Computed values

At the r²SCAN level, a Zr6NiBi2(10-10) slab [No. 189] (no spin) shows a surface energy γ of 1.38 J/m2.

According to r2SCAN+rVV10, the (012) surface of AgGaTeSe [I212121] has a surface energy γ of 0.46 J/m2.

According to r2SCAN+rVV10, the (100) surface of La4Bi3Te [I4/mmm] has a surface energy γ of 0.63 J/m2.

At the r²SCAN level, the (110) surface of Ni2Pd [Immm] shows a surface energy γ of 1.68 J/m2.

According to r2SCAN+U, a chalcopyrite BeGeN2(111) slab (remark: may be polar) has a surface energy γ of 2.88 J/m2.

At the r2SCAN+rVV10 level, the (13-3) surface of monoclinic Cu2SiS3 [Cc] (remark: may be polar) shows a surface energy γ of 0.67 J/m2.

According to r2SCAN+U, a Na2FeAlSi4O12(110) slab [No. 5] has a surface energy γ of 0.90 J/m2.

According to r²SCAN, an ErCdGa(20-21) slab [No. 189] has a surface energy γ of 1.28 J/m2.

At the r²SCAN level, a Zr3Rh(001) slab [No. 121] shows a surface energy γ of 1.79 J/m2.

According to r²SCAN, the (111) surface of ScCo [Pm-3m] has a surface energy γ of 2.08 J/m2.

At the r2SCAN+rVV10 level, the (01-12) surface of 1T-MoS2 [P-3m1] (remark: perhaps lowered by a distortion) shows a surface energy γ of 0.27 J/m2.

According to r2SCAN+rVV10, the (001) surface of CeTe2I2 [C2/m] has a surface energy γ of 0.11 J/m2.

At the r2SCAN+rVV10 level, the (110) surface of GdZnSi3 [I4mm] shows a surface energy γ of 0.82 J/m2.

According to r²SCAN, a Nb8V(101) slab [No. 139] has a surface energy γ of 2.42 J/m2.

According to r2SCAN+rVV10, a BaSrZnP2(001) slab [No. 36] has a surface energy γ of 0.83 J/m2.

At the r2SCAN+rVV10 level, a CuBe2GaSe4(101) slab [No. 82] shows a surface energy γ of 0.89 J/m2.

At the r²SCAN level, a sodium sulphite(0001) slab [No. 147] shows a surface energy γ of 0.35 J/m2.

According to r²SCAN, the (211) surface of Ta5GaSn2 [I4/mcm] has a surface energy γ of 2.08 J/m2.

At the r²SCAN level, the (110) surface of Fe8Ir [I4/mmm] shows a surface energy γ of 2.50 J/m2.

At the r²SCAN level, a cadmium orthosilicate(100) slab [No. 62] shows a surface energy γ of 0.79 J/m2.

At the r²SCAN level, a Ta2MnFe3(11-20) slab [No. 194] shows a surface energy γ of 2.76 J/m2.

According to r²SCAN, a Hf2TiO6(110) slab [No. 60] has a surface energy γ of 1.40 J/m2.

According to r²SCAN, a Sc2AsSe(10-10) slab [No. 194] has a surface energy γ of 0.90 J/m2.

At the r2SCAN+rVV10 level, the (211) surface of CdGa2GeAs4 [I-42m] shows a surface energy γ of 0.83 J/m2.

According to r2SCAN+rVV10, a LaHg2(10-11) slab [No. 191] has a surface energy γ of 0.93 J/m2.

According to r2SCAN+rVV10, a K2ZnTe2(010) slab [No. 72] has a surface energy γ of 0.22 J/m2.

At the r2SCAN+rVV10 level, the (0001) surface of AlSe [P63/mmc] shows a surface energy γ of 0.12 J/m2.

According to r²SCAN, the (121) surface of KLiSO4 [Pna21] has a surface energy γ of 0.41 J/m2.

According to r2SCAN+rVV10, the (100) surface of Ga5P3Se3 [Pmm2] has a surface energy γ of 0.81 J/m2.

According to r²SCAN, a Ba4SrBi3O12(411) slab [No. 229] has a surface energy γ of 0.78 J/m2.

At the r2SCAN+rVV10 level, a chalcopyrite zinc silicon diphosphide(102) slab shows a surface energy γ of 1.16 J/m2.

At the r2SCAN+rVV10 level, a NaBa2O(011) slab [No. 67] (remark: perhaps lowered by a distortion) shows a surface energy γ of 0.30 J/m2.